DFT results

- wurtzite cadmium(II) selenide [P6_3mc, No. 186]: HSEsol (remark: without LO-TO splitting) highest phonon wavenumber at q = 0 (without LO–TO splitting) 191 1/cm
- MgHgZnSe3 [P3m1, No. 156], -2% biaxial strain in the (11-20) plane: PET-MAD-S 1.6 (machine-learned potential) (remark: without LO-TO splitting) highest phonon wavenumber at q = 0 (without LO–TO splitting) 309 1/cm
- CsRbAu2F8 [Imm2, No. 44]: PBEsol (remark: without LO-TO splitting) highest phonon wavenumber at q = 0 (without LO–TO splitting) 586 1/cm
- BaMgC2O6 [R-3, No. 148], on the lattice of SrMgC2O6: PBEsol (remark: without LO-TO splitting) highest phonon wavenumber at q = 0 (without LO–TO splitting) 1482 1/cm